r2SCAN+rVV10 gives Na4OI2 (001) [I4/mmm] with an Al (100) [Fm-3m] overlayer a minimum interfacial distance of 3.57 Å and an interface dipole of 0.456 eV.

HSE06 with r2SCAN's spin-orbit shift gives GeBi2Te4 on CdPSe3 a theoretical bandgap of CdPSe3 of 2.37 eV.

r2SCAN+rVV10 predicts that BaMgF4 (010) [Cmc2_1] with an Al (100) [Fm-3m] overlayer (remark: this method failed a lab check: work of separation) has an ideal work of separation (W_sep) of 0.329 J/m2.

r2SCAN+rVV10 with HSE06 band edges predicts that I41/amd YVO4(100) on I4/mcm TlInTe2(110) has a valence band offset ΔEv (positive if lower in TlInTe2) of -3.98 eV and a conduction band offset ΔEc (positive if lower in TlInTe2) of -0.442 eV.

dielectric-dependent PBE0 gives the interface between amorphous NbYO4 and 4H-SiC (remark: a learned potential made the glass) a theoretical dielectric film band gap (Eg) of 5.46 eV.

r2SCAN+rVV10 predicts that P63/mmc Ho(10-11) on P21/m Nb2Se3(10-1) has an ideal work of separation (W_sep) of 2.55 J/m2, a minimum interfacial distance of 2.80 Å and a CPD of -1.55 eV.

r2SCAN+rVV10 predicts that Gd3NbO7 (010) [Cmcm] with a MoO3 (100) [Pnma] overlayer has an ideal work of separation (W_sep) of 1.08 J/m2, a minimum interfacial distance of 1.82 Å and an interface dipole of 1.45 eV.

r2SCAN+rVV10 with HSE06 band edges gives P-6m2 InSe(0001) on P-3m1 HfS2(0001) a valence band offset ΔEv (positive if lower in HfS2) of 1.06 eV and a conduction band offset ΔEc (positive if lower in HfS2) of 0.317 eV.

r2SCAN+rVV10 predicts that Ni3Si (111) [Pm-3m] with a CuAl2 (110) [I4/mcm] overlayer has an ideal work of separation (W_sep) of 3.90 J/m2, a minimum interfacial distance of 2.38 Å and a CPD of -0.618 eV.

r2SCAN+rVV10 with HSE06 band edges predicts that NiAs (10-10) [P6_3/mmc] deposited on CaS (100) [Fm-3m] (remark: this method failed a lab check: a barrier's change between two metals on one substrate) has an electron Schottky barrier of 2.09 eV and a hole Schottky barrier of 1.31 eV.

r2SCAN+rVV10 with HSE06 band edges gives a vertical MoS2/MoxW1−xS2 (x = 0.25) heterostructure of monolayers a conduction band offset ΔEc (positive if lower in Mo0.25W0.75S2) of -0.258 eV.

r2SCAN+rVV10 predicts that the GePSe bilayer (remark: this method failed a lab check: work of separation) has a work of adhesion (Wad) of 0.257 J/m2.

HSE06 with r2SCAN's spin-orbit shift gives CaI2 on GaGeTe a theoretical bandgap of GaGeTe of 1.58 eV and a theoretical bandgap of CaI2 of 4.65 eV.

r2SCAN+rVV10 with HSE06 band edges gives RbNdSe2 (0001) [R-3m] on InP (111)A [F-43m], fit 2 (remark: 4f levels left out) a valence band offset ΔEv (positive if lower in InP) of 1.26 eV and a conduction band offset ΔEc (positive if lower in InP) of 2.38 eV.

r2SCAN+rVV10 predicts that InGaZnO4 (11-20) [R3m] with a TaC (100) [Fm-3m] overlayer has a minimum interfacial distance of 2.05 Å and an interface dipole of -0.491 eV.

HSE06 with r2SCAN's spin-orbit shift gives PtSe2 on MoSi2N4 a theoretical bandgap of MoSi2N4 of 2.40 eV and a theoretical bandgap of PtSe2 of 1.74 eV.

HSE06 with spin-orbit coupling where it matters, averaged at 300 K, over all directions predicts that Zn2AsI (I-42d, no. 122) has a direction-averaged hole mass from HSE06 of 0.53 m_0.

r2SCAN+rVV10 gives BP (110) [F-43m] with a SnO (001) [P4/nmm] overlayer an ideal work of separation (W_sep) of 0.816 J/m2, a minimum interfacial distance of 2.32 Å and an interface dipole of -1.55 eV.

r2SCAN+rVV10 gives BaTiF6 (11-20) [R-3m] with a TbZn (100) [Pm-3m] overlayer (remark: this method failed a lab check: work of separation) an ideal work of separation (W_sep) of 1.71 J/m2.

r2SCAN+rVV10 with HSE06 band edges predicts that Y2C (10-14) [R-3m] deposited on LuNbO4 (010) [C2/c] (remark: this method failed a lab check: a barrier's change between two metals on one substrate) has an electron Schottky barrier of 0.495 eV and a hole Schottky barrier of 4.71 eV.

r2SCAN+rVV10 with HSE06 band edges predicts that R-3m Al4C3(0001) on P63mc GaN(0001)A, fit 2 has a valence band offset ΔEv (positive if lower in GaN) of 1.42 eV and a conduction band offset ΔEc (positive if lower in GaN) of 0.364 eV.

dielectric-dependent PBE0 predicts that the interface between amorphous SnO2 and GaN (remark: a learned potential made the glass) has a theoretical dielectric film band gap (Eg) of 2.89 eV.

r2SCAN+rVV10 gives Al (100) [Fm-3m] with a NiMnSb (110) [F-43m] overlayer, fit 3 an ideal work of separation (W_sep) of 2.04 J/m2, a minimum interfacial distance of 2.32 Å and a CPD of 0.224 eV.

r2SCAN+rVV10 predicts that Y3GaO6 (110) [Cmc2_1] with an YMg (100) [Pm-3m] overlayer (remark: this method failed a lab check: work of separation) has an ideal work of separation (W_sep) of 1.60 J/m2.